DFT results

Task: estimate the SCAN+rVV10 result for Bi₂Mg₂O₇ (No. 12).
Answer: hole effective mass mh* harmonically averaged over directions 1.426 m_e

Task: estimate the GGA-PBEsol result for RbAcS2 (P63/mmc).
Answer: hole effective mass mh* harmonically averaged over directions 2.384 m_e, shear modulus (VRH average) 19.79 GPa, VRH Young's modulus 50.26 GPa, single-crystal elastic constant C11 72.17 GPa and single-crystal elastic constant C12 26.45 GPa

Task: estimate the GGA-PBEsol result for Li4H2O2BrCl (Pm) (remark: doubtful).
Answer: hole effective mass mh* harmonically averaged over directions 0.648 m_e

Task: estimate the r²SCAN result for In₃ScTe₆ (No. 146) (remark: doubtful: the gap is so narrow that the bands may be inverted).
Answer: hole effective mass mh* harmonically averaged over directions 0.549 m_e

Q: What does r²SCAN give for Pb₇S₅SeTe (No. 160) (remark: doubtful)?
A: The hole effective mass mh* harmonically averaged over directions is 0.156 m_e.

Q: What does r²SCAN give for Mg4S2SeTe (Cm) (remark: doubtful)?
A: The hole effective mass mh* harmonically averaged over directions is 0.463 m_e.

Q: What does BLYP give for TiSiO₄ (No. 65)?
A: The hole effective mass mh* harmonically averaged over directions is 1.970 m_e.

Task: estimate the GGA-PBEsol result for In2C3N6 (R32).
Answer: hole effective mass mh* harmonically averaged over directions 1.600 m_e, shear modulus (VRH average) 27.70 GPa, VRH Young's modulus 75.51 GPa, single-crystal elastic constant C11 100.9 GPa, single-crystal elastic constant C12 53.60 GPa and single-crystal elastic constant C13 82.77 GPa